Calculated properties

Calculations on orthorhombic NiGe (Pnma) (-2% biaxial strain in the (001) plane) with LAK yield a density of states within about 0.2 eV of the Fermi energy of 0.321 states/eV per atom. With DFT (LDA), we obtain for MgRuZn (#74) a density of states within about 0.2 eV of the Fermi energy of 0.493 states/eV per atom. Calculations on CTiV (#31) with BEEF-vdW yield a density of states within about 0.2 eV of the Fermi energy of 0.567 states/eV per atom. Calculations on AsCuGeSe (#160) with DFT-PBEsol yield a density of states within about 0.2 eV of the Fermi energy of 0.165 states/eV per atom, a Fermi velocity averaged over the Fermi surface of 4.400 10⁵ m/s, an arithmetic mean of the Voigt and Reuss shear moduli of 28.12 GPa, a Hill-averaged Young's modulus of 74.66 GPa, an elastic stiffness constant C11 of 109.5 GPa and an elastic stiffness constant C12 of 61.47 GPa. Calculations on Zr5TiSn2 (I4/mmm) with LDA (VWN) yield a density of states within about 0.2 eV of the Fermi energy of 1.338 states/eV per atom. With DFT-PBEsol, we obtain for BaMg2Cu2 (I4/mmm) (+1.5% uniaxial strain along [001], other dimensions held) a density of states within about 0.2 eV of the Fermi energy of 0.573 states/eV per atom, an energy relative to the unstrained structure of 0.915 meV per atom and a stress along the uniaxial loading direction (positive for tension) of 0.904 GPa. Calculations on Al2AsGa2N3 (#156) with DFT-PBEsol yield a density of states within about 0.2 eV of the Fermi energy of 0.135 states/eV per atom. Calculations on Cu3Ir (#139) with r²SCAN+rVV10 yield a density of states within about 0.2 eV of the Fermi energy of 0.725 states/eV per atom and a Fermi velocity averaged over the Fermi surface of 2.486 10⁵ m/s. With DFT-r2SCAN, we obtain for ZrSi2 (P6/mmm) a density of states within about 0.2 eV of the Fermi energy of 0.479 states/eV per atom, a Fermi velocity averaged over the Fermi surface of 7.922 10⁵ m/s, a direction-averaged Drude plasma frequency of 7.247 eV, an intraband plasma energy for polarisation parallel to the basal plane of 7.216 eV, a Drude plasma energy ħω_p along the c axis of 7.309 eV and a directionally averaged resistivity–mean free path product of 8.193 10⁻¹⁶ Ω m². Calculations on CoF6Ir (#148) (at 3 GPa) with DFT-PBEsol yield a density of states within about 0.2 eV of the Fermi energy of 0.758 states/eV per atom, a spin polarisation in the vicinity of the Fermi level of -70.29 % and a maximum local spin moment of 2.744 μ_B. With OFR2, we obtain for AlTa2 (#139) a density of states within about 0.2 eV of the Fermi energy of 0.944 states/eV per atom and a Fermi velocity averaged over the Fermi surface of 3.033 10⁵ m/s. With DFT (LDA), we obtain for ordered Rh2Ga0.5Al0.5Sn (#47) a density of states within about 0.2 eV of the Fermi energy of 0.355 states/eV per atom. Calculations on AsNbP2Ta2 (#38) ([001] axis strained uniaxially by -2%) with DFT-r2SCAN yield a density of states within about 0.2 eV of the Fermi energy of 0.152 states/eV per atom, an energy relative to the unstrained structure of 4.690 meV per atom and a stress along the uniaxial loading direction (positive for tension) of -4.480 GPa. Calculations on LaSi3Zr (#194) with DFT-r2SCAN yield a density of states within about 0.2 eV of the Fermi energy of 0.229 states/eV per atom. With OFR2, we obtain for La2AgAl7 (P-4m2) a density of states within about 0.2 eV of the Fermi energy of 0.301 states/eV per atom. Calculations on Cu4NbPt (#216) (+0.8% isotropic strain within the (110) plane) with DFT-HSE06 yield a density of states within about 0.2 eV of the Fermi energy of 0.427 states/eV per atom, an energy relative to the unstrained structure of 1.651 meV per atom and a direction-averaged in-plane stress σ_ip (positive for tension) of 2.522 GPa. With DFT-PBEsol, we obtain for Fe2Ni2Al (R-3m) a density of states within about 0.2 eV of the Fermi energy of 1.045 states/eV per atom, a spin polarisation in the vicinity of the Fermi level of -54.65 % and a maximum local spin moment of 2.397 μ_B. With DFT-HSE06, we obtain for Sc4SiSe3 (I4/mmm) (+2% uniaxial strain along [100]) a density of states within about 0.2 eV of the Fermi energy of 0.328 states/eV per atom, an energy relative to the unstrained structure of 4.745 meV per atom and a stress along the uniaxial loading direction (positive for tension) of 3.611 GPa. Calculations on Mo2S5SeTi (#8) with DFT-PBEsol yield a density of states within about 0.2 eV of the Fermi energy of 0.321 states/eV per atom. Calculations on AsMg2Pd3 (#166) with DFT (LDA) yield a density of states within about 0.2 eV of the Fermi energy of 0.520 states/eV per atom. With DFT-PBEsol, we obtain for CoAl7 (Fm-3m) a density of states within about 0.2 eV of the Fermi energy of 0.530 states/eV per atom. With DFT-PBEsol, we obtain for CdCu4 (#87) a density of states within about 0.2 eV of the Fermi energy of 0.288 states/eV per atom. With HSE12s, we obtain for Na3HgF6 (R3) (remark: doubtful: the average over energy may be far from the value at the Fermi level itself, and can even change the other way) a density of states within about 0.2 eV of the Fermi energy of 0.995 states/eV per atom. Calculations on COZr4 (#10) with BLYP yield a density of states within about 0.2 eV of the Fermi energy of 0.967 states/eV per atom.